{"formula": "WMoPt2 intermetallic", "sg": "Cmmm", "xc": "GGA-PBEsol", "lowest zone-center optical phonon frequency (negative if imaginary) [cm^-1]": 62.38, "λ": 0.588, "conduction-electron mean free path at 300 K [nm]": 4.548}
{"formula": "LaRhSiN", "sg": "P4/nmm", "xc": "HSE", "lowest zone-center optical phonon frequency (negative if imaginary) [cm^-1]": 94.99}
{"formula": "Mn2Co3Al intermetallic", "sg": "Cmmm", "xc": "PET-OMat-S (machine-learned potential)", "lowest zone-center optical phonon frequency (negative if imaginary) [cm^-1]": 131.4}
{"formula": "CuIn2 intermetallic", "sg": "P4/mmm", "xc": "BEEF-vdW", "lowest zone-center optical phonon frequency (negative if imaginary) [cm^-1]": 47.70}
{"formula": "BaCdGa intermetallic", "sg": "P63/mmc", "case": "cell parameters taken from BaCdSn", "xc": "HSE", "lowest zone-center optical phonon frequency (negative if imaginary) [cm^-1]": 45.40}
{"formula": "Au3In", "sg": "Pmmn", "case": "-1.5% biaxial strain in the (001) plane", "xc": "r²SCAN", "lowest zone-center optical phonon frequency (negative if imaginary) [cm^-1]": 33.39}
{"formula": "Ca3Bi2 intermetallic", "sg": "P-3m1", "xc": "HSE", "remark": "doubtful: it relaxed to a cell whose proportions differ from the given one's by over 8%", "lowest zone-center optical phonon frequency (negative if imaginary) [cm^-1]": 58.14}
{"formula": "Pd5Ag3", "sg": "Cmmm", "xc": "PET-OMat-S (machine-learned potential)", "lowest zone-center optical phonon frequency (negative if imaginary) [cm^-1]": 80.53}
{"formula": "indium bismuth selenide In2BiSe", "sg": "R-3m", "xc": "GGA-PBEsol", "lowest zone-center optical phonon frequency (negative if imaginary) [cm^-1]": 77.31}
{"formula": "TlNaTeBr4Cl2", "sg": "C2", "case": "cell parameters taken from KNaTeBr4Cl2", "xc": "HSE12", "lowest zone-center optical phonon frequency (negative if imaginary) [cm^-1]": 16.58}
{"formula": "indium aluminum nitride In5AlN6", "sg": "R3", "xc": "GGA-PBEsol", "lowest zone-center optical phonon frequency (negative if imaginary) [cm^-1]": 89.33}
{"formula": "ScGa2Al2N5", "sg": "R3m", "case": "+0.5% biaxial strain in the (0001) plane", "xc": "HSE", "lowest zone-center optical phonon frequency (negative if imaginary) [cm^-1]": 69.46}
{"formula": "iridium cobalt silicide IrCoSi2", "sg": "P21", "xc": "GGA-PBEsol", "lowest zone-center optical phonon frequency (negative if imaginary) [cm^-1]": 114.5}
{"formula": "Pt2Ga2Al intermetallic", "sg": "P-3m1", "xc": "GGA-PBEsol", "lowest zone-center optical phonon frequency (negative if imaginary) [cm^-1]": 94.10, "ρab (phonon-limited, 300 K) [μΩ cm]": 9.274, "c-axis resistivity due to electron-phonon scattering at 300 K [μΩ cm]": 13.99, "λ": 0.266, "conduction-electron mean free path at 300 K [nm]": 16.50}
{"formula": "YRuZn2 intermetallic", "sg": "I4/mmm", "xc": "GGA-PBEsol", "lowest zone-center optical phonon frequency (negative if imaginary) [cm^-1]": 109.9, "ρab (phonon-limited, 300 K) [μΩ cm]": 14.32, "c-axis resistivity due to electron-phonon scattering at 300 K [μΩ cm]": 18.20, "λ": 0.291, "conduction-electron mean free path at 300 K [nm]": 9.672}
{"formula": "rubidium calcium chloride RbCa2Cl5", "sg": "Immm", "case": "sheared by +1.2% between the [010] and [100] axes", "xc": "PET-OMAD-S (machine-learned potential)", "lowest zone-center optical phonon frequency (negative if imaginary) [cm^-1]": 40.76}